Calculated properties

According to r2SCAN, trigonal Sr2H2O2ClBr (space group #156) (remark: without LO-TO splitting) has a highest phonon wavenumber at q = 0 (without LO–TO splitting) of 3768 cm^-1.

At the HSE06 level, Ca5OSe4 (space group I-4m2) (remark: without LO-TO splitting) shows a highest phonon wavenumber at q = 0 (without LO–TO splitting) of 331 cm^-1.

According to PET-MAD-S 1.6 (machine-learned potential), TiNbCAs (space group P63mc) (remark: without LO-TO splitting) has a highest phonon wavenumber at q = 0 (without LO–TO splitting) of 547 cm^-1.

At the PBEsol level, hexagonal Ni3Sn (space group #194) (under uniaxial strain of +1.2% in the [1-100] direction) (remark: without LO-TO splitting) shows a highest phonon wavenumber at q = 0 (without LO–TO splitting) of 274 cm^-1.